Calculated properties

Crystal & Symmetry & System & Functional & Remark & Result \\
\hline
coherently strained Al₀.₂₅Ga₀.₇₅N on GaN(0001) & - & N atom (bonded to 4 Ga at 1.94 to 1.97 Å; 5.1 Å from the defect's centre; 1.0 Å into the Al0.25Ga0.75N from the interface at the Ga face (0001) of GaN) at an N vacancy (charge +1; 6.1 Å into the Al0.25Ga0.75N from the interface at the Ga face (0001) of GaN) in a stack & PBEsol ΔSCF on HSE06 geometries & atoms' shifts narrowly missed their lab check; one small model of the interface; the alloy is an ordered stand-in & core-level N 1s binding-energy shift (relative to the same atom without the defect) 0.32 eV; initial-state part of the N 1s shift (relative to the same atom without the defect) 0.35 eV; final-state (screening) part of the N 1s shift (relative to the same atom without the defect) -0.03 eV \\
Mn diffusing along the Σ11 (332)[1-10] STGB of fcc Cu & - & - & RPBE & the same calculation in r2SCAN missed its lab check & activation energy including any defect formation (along [1-10]) 1.07 eV; activation energy including any defect formation (along [11-3]) 1.52 eV \\
zinc-blende InP & F-43m & Ca migration by the vacancy mechanism, path: the lowest for long-range travel, on In's site, paired with a vacancy of In, charge -4 & PBEsol & the pair may not be bound; a rival form or path lies close; the same calculation in r2SCAN missed its lab check & lowest principal value of the saddle's elastic dipole less the ground state's orientation average (positive if it expands the crystal) -7.5 eV; middle principal value of the saddle's elastic dipole less the ground state's orientation average (positive if it expands the crystal) 0.3 eV; highest principal value of the saddle's elastic dipole less the ground state's orientation average (positive if it expands the crystal) 2.3 eV \\
amorphous Ga-Zn mixed oxide with a molar Ga-to-Zn ratio of 2:1 & - & O atom (bonded to 2 Ga and 1 Zn; 2.77 Å from the defect) at interstitial H (charge +1; as a hydroxyl; nearest metals Zn at 2.3 Å, Ga at 2.4 Å, Ga at 2.9 Å, Zn at 3.0 Å and Ga at 3.1 Å) & r2SCAN & such values missed their lab check; a learned potential made the glass; includes a lasting rearrangement of the glass & quadrupole coupling C_Q of ¹⁷O 5.02 MHz; field-gradient asymmetry η 0.69 \\
SiH₃Cl* → SiH₃* + Cl* on Co-precovered, Si-terminated CoSi₂(111) (5.4 Co/nm²) & - & slab cell with a surface area of 1.12 nm² & RPBE//rev-vdW-DF2 & the barrier may be too low, as DFT didn't follow the whole path; it binds differently on the clean surface & energy of the transition state less that on the clean surface, both relative to the gas -2.03 eV \\
capacitor at V = 0 (film: wurtzite Al₀.₆₇Sc₀.₃₃N (0001), both electrodes: TiN (111) with Ti termination) & - & 8 cation planes thick, ordered alloy with zigzag chains of the rarer cation, rock-salt TiN strained to fit the film, abrupt single-domain model, polarized from bottom to top, with one N vacancy in the layer of cation plane 4 from the bottom, one per 55 Å², neutral cell, planes counted from the interface that the polarization points away from & r²SCAN+rVV10 & not checked against measurements; the electrode is strained by up to 5.6% & mean cation Bader charge in cation plane 1 2.14 e; mean cation Bader charge in cation plane 2 2.22 e; mean cation Bader charge in cation plane 3 2.22 e; mean cation Bader charge in cation plane 4 1.98 e; mean cation Bader charge in cation plane 5 2.22 e; mean cation Bader charge in cation plane 6 2.22 e \\
bare (111) surface of cubic bixbyite In₂O₃ & - & O atom (bonded to Mo, and to In of the surface) of intact adsorbed MoO2Cl2, at a coverage of 0.56/nm² & PBEsol ΔSCF on r²SCAN+rVV10 geometries & its lab check passed, but had no case like this; at best metastable, as a reacted form is lower; less sure, as electrons probably drifted into a level that the hole pulls down & core-level O 1s binding energy (from the vacuum level of the adsorbate-free surface, calibrated to one measured line) 536.47 eV; core-level O 1s binding-energy shift (relative to the substrate's own line) 1.36 eV \\
amorphous Si2N2O with 1.7 NH2, 3.4 OH and 3.4 NH per nm² & - & etch step (*O)SiF3 + HF(g) → *OH + SiF4(g) (HF breaking the last Si-O back bond, with a neighbouring group of the surface as the proton's relay; once the site has reacted with 2 HF; the site also has a dative bond to *NH2), at the Si that starts bonded to F at 1.64, F at 1.64, F at 1.67, N at 1.74 and O at 1.77 Å, whose 1.77 Å bond breaks, 1.18 nm² cell & HSE06-D3(BJ)//r²SCAN+rVV10 & not checked against measurements; one patch of a glass that a learned potential made; one site of one small amorphous model; the reference surface relaxed to a lower form; the surface is metastable, as it has a lower form & adsorption energy before reaction (negative if bound) -0.73 eV; reaction energy (from the separated reactants to the separated products, at the best site found) -0.32 eV \\